First-principles data

crystal	symmetry	functional	result
K$_{4}$BaGe$_{3}$O$_{9}$	C2, #5	r²SCAN	electrons per atom (filled shells, Ge 4p) 1.0; band centre from the valence band top (filled shells, Ge 4p) -3.35 eV; electrons per atom (filled shells, O 2p) 5.1; band centre from the valence band top (filled shells, O 2p) -1.54 eV
intermetallic Ba$_{2}$AgZn$_{6}$Al	C2/m, #12	r²SCAN	electrons per atom (filled shells, Ba 5p) 6.0; band centre from the Fermi level (filled shells, Ba 5p) -14.04 eV; electrons per atom (filled shells, Ag 4d) 9.8; band centre from the Fermi level (filled shells, Ag 4d) -5.18 eV; electrons per atom (filled shells, Zn 3d) 10; band centre from the Fermi level (filled shells, Zn 3d) -7.53 eV
intermetallic WMo$_{3}$	Immm, #71	r²SCAN	electrons per atom (filled shells, W 5d) 4.8; band centre from the Fermi level (filled shells, W 5d) -3.09 eV; electrons per atom (filled shells, Mo 4d) 5.2; band centre from the Fermi level (filled shells, Mo 4d) -3.02 eV
molybdic oxide	Pc, #7	r²SCAN	electrons per atom (filled shells, Mo 4d) 3.3; band centre from the valence band top (filled shells, Mo 4d) -4.16 eV; electrons per atom (filled shells, O 2p) 4.7; band centre from the valence band top (filled shells, O 2p) -2.45 eV
C$_{10}$H$_{20}$N$_{2}$O$_{3}$	P1, #1	r²SCAN+rVV10	electrons per atom (filled shells, C 2p) 2.8; band centre from the valence band top (filled shells, C 2p) -4.43 eV; electrons per atom (filled shells, H 1s) 0.7; band centre from the valence band top (filled shells, H 1s) -4.96 eV; electrons per atom (filled shells, O 2p) 4.6; band centre from the valence band top (filled shells, O 2p) -2.94 eV
intermetallic FeRh$_{3}$	P6$_{3}$/mmc, #194	r²SCAN	electrons per atom (filled shells, Fe 3d) 6.4; band centre from the Fermi level (filled shells, Fe 3d) -3.62 eV; electrons per atom (filled shells, Rh 4d) 8.3; band centre from the Fermi level (filled shells, Rh 4d) -2.95 eV
HgZnTe2	Cm	r²SCAN+rVV10	electrons per atom (filled shells, Te 5p) 4.9; band centre from the valence band top (filled shells, Te 5p) -2.56 eV
Mg8Ir2Pt	Immm	r²SCAN	electrons per atom (filled shells, Ir 5d) 8.8; band centre from the Fermi level (filled shells, Ir 5d) -2.27 eV; electrons per atom (filled shells, Pt 5d) 9.5; band centre from the Fermi level (filled shells, Pt 5d) -3.42 eV